{"formula": "non-crystalline InGaZnO4", "case": "O atom (bonded to 1 In, 2 Ga and 1 Zn at 1.86 to 2.27 Å), defect-free, melt-quenched sample 6", "xc": "LAK on r2SCAN geometries", "remark": "such values missed their lab check; a learned potential made the glass", "C_Q (e²qQ/h) of ¹⁷O [MHz]": -2.23}
{"formula": "α-quartz SiO2", "sg": "P3221", "case": "vacancy of Si, net spin 1 μB at charge -1 and 0 μB at charge -2, in a metastable form at charge -2", "xc": "r²SCAN", "remark": "one charge is never the lowest (negative U); such values missed their lab check", "PL FWHM (0 K, electron capture, initial charge -1) [eV]": 0.59, "PL band width W(0 K) for hole capture by the -2 state [eV]": 0.54}
{"formula": "monoclinic hafnium oxide", "case": "Au_{Hf}, spin-polarized, total moment 1 μB at charge state -2 and 0 μB at charge state -3", "xc": "DD-r2SCAN + one-dimensional multiphonon theory with HSE06 coupling", "remark": "it has rearranged away from the named sites; the carrier changes its orbital on the way; one vibration describes it poorly; the host also self-traps holes; from an extrapolated curve; near or past the s-wave limit, so it only shows fast capture; depends on where the coupling is taken; such values missed their lab check badly, and real capture can be far faster", "direct MPE hole capture cross section at 300 K (initial charge -3) [cm²]": 1.2e-15}